RbK2I3 (P-3m1) by PET-MAD-S 1.6 (machine-learned potential) -> formation energy from the elements -1.8 eV per atom
Hf3Mo2Pd (010) (Cmmm), film thickness 20.6 Å by HSE (remark: doubtful: it includes the strain energy of another functional's geometry) -> γ_surf 2.7 J/m2
CaYAuGe (110) (F-43m), film thickness 10.1 Å by r²SCAN -> E_vac − E_F 3.3 eV
Ra2YOsO6 (Fm-3m), S_{O} center, 1 out of 18 by r²SCAN (remark: not the ground state) -> total magnetization of the cell 9 μ_B, maximum spin magnetic moment on a single atom 1.618 μ_B